| crystal | case | method | remark | relative IS energy (reference: neutral dangling bond alone + H₂ gas + hole at Ev of InP) [eV] | activated-complex energy relative to an isolated uncharged dangling bond, H₂ in vacuum and a hole at the InP valence-band top [eV] | EFS relative to isolated DB⁰ + H₂(g) + h⁺ at the InP VBM [eV] |
|---|---|---|---|---|---|---|
| In DB (neighbors: 2 P, 1 O) near the Al₂O₃/InP(001) interface (In-terminated InP) | 0.5 Å into the InP from interface 1, the upper cation-terminated (001) face of InP against Al2O3, total charge +1, reaction: In-H + H in a bond of the channel → bare In + H2 | HISS | one path at one site in one model; the bonds that change differ from those named; an end point may not be fully relaxed; not checked against measurements | -2.07 | -0.46 | -1.76 |